PBEsol+D3(BJ) predicts that Na2TeBr6 (#225) has a me* of 0.26 m_0. PBEsol gives Al3InSi2O10 (#34) a me* of 0.41 m_0. HSE06 gives Ge3Si11 (#119) (remark: doubtful) a me* of 0.27 m_0. SCAN gives GaSeF (#11) a me* of 0.38 m_0. r2SCAN+D4 gives La2TeSeO6F2 (#1) (remark: doubtful) a me* of 2.34 m_0. AM05 predicts that Rb2SiH6 (Fm-3m) has a me* of 0.44 m_0. LDA gives InGa3P2Sb2 (#5) a me* of 0.04 m_0. GAM predicts that CsRbTlInTe2 (Pm) has a me* of 1.82 m_0. r2SCAN predicts that Sr3Ta2O8 (strontium tantalum oxide) (#166) has a me* of 0.44 m_0. LDA predicts that Mg2Ga2O5 (magnesium gallium oxide) (#160) has a me* of 0.27 m_0. WC predicts that PbTl2Se2O8 (R-3m) has a me* of 0.52 m_0. r2SCAN gives Sn3Se3S2Te (P1) (remark: doubtful) a me* of 0.34 m_0. PBEsol gives Cu2HfSTe2 (#12) (remark: doubtful: the gap is so narrow that the bands may be inverted) a me* of 1.15 m_0. r2SCAN gives Zn4SSeTe2 (#156) a me* of 0.15 m_0. r2SCAN predicts that CuAgGa2S2Se2 (#1) has a me* of 0.13 m_0. r2SCAN predicts that RbBa2AgBr6 (rubidium barium silver bromide) (#146) has a me* of 0.43 m_0.